Task: estimate the Boltzmann transport at a constant relaxation time (r²SCAN's bands fitted to HSE06's, with spin-orbit coupling) result for HgCdTe2 [I-42d] (temperature: 600, bands: hse06, doping: 19).
Answer: thermopower at n = 10¹⁹ cm⁻³ and T = 600 K within the constant scattering time approximation -82 uV/K, electron conductivity effective mass at 600 K and a carrier concentration of 10¹⁹ cm⁻³ 0.09 m_0, N$_v$*K* for 10¹⁹ electrons/cm³ at T = 600 K 0.6, n-type PF_max (600 K, τ = 10 fs) 2.1 μW/(cm K²), n-type PF_max (best axis, 600 K, τ = 10 fs) 2.2 μW/(cm K²) and n-type PF_best/PF_worst at 600 K and the optimal doping for the best axis 1.0

Q: What does a constant relaxation time in r²SCAN with spin-orbit coupling give for Ca$_6$CuSn$_2$N [Fm$\bar{3}$m] (temperature: 600, doping: 19)?
A: The thermopower at n = 10¹⁹ cm⁻³ and T = 600 K within the constant scattering time approximation is -392 uV/K and the Seebeck coefficient at 600 K and a hole concentration of 10¹⁹ cm⁻³ in the constant relaxation time approximation is 556 uV/K.

Q: What does Boltzmann transport at a constant relaxation time (r²SCAN's bands fitted to HSE06's, with spin-orbit coupling) give for chalcopyrite AgInS2 [I-42d] (temperature: 600, bands: hse06, doping: 19)?
A: The thermopower at n = 10¹⁹ cm⁻³ and T = 600 K within the constant scattering time approximation is -174 uV/K, the electron conductivity effective mass at 600 K and a carrier concentration of 10¹⁹ cm⁻³ is 0.20 m_0, the N$_v$*K* for 10¹⁹ electrons/cm³ at T = 600 K is 0.8, the n-type PF_max (600 K, τ = 10 fs) is 4.4 μW/(cm K²), the n-type PF_max (best axis, 600 K, τ = 10 fs) is 4.6 μW/(cm K²) and the n-type PF_best/PF_worst at 600 K and the optimal doping for the best axis is 1.0.

Q: What does Boltzmann transport at a constant relaxation time (r²SCAN's bands fitted to HSE06's, with spin-orbit coupling) give for Bi$_4$CuSnIr$_7$Te$_3$Se$_8$ [R3] (temperature: 600, bands: hse06, doping: 19)?
A: The thermopower at n = 10¹⁹ cm⁻³ and T = 600 K within the constant scattering time approximation is -433 uV/K, the electron conductivity effective mass at 600 K and a carrier concentration of 10¹⁹ cm⁻³ is 0.94 m_0, the N$_v$*K* for 10¹⁹ electrons/cm³ at T = 600 K is 1.9, the n-type PF_max (600 K, τ = 10 fs) is 23.5 μW/(cm K²), the n-type PF_max (best axis, 600 K, τ = 10 fs) is 24.3 μW/(cm K²) and the n-type PF_best/PF_worst at 600 K and the optimal doping for the best axis is 1.1.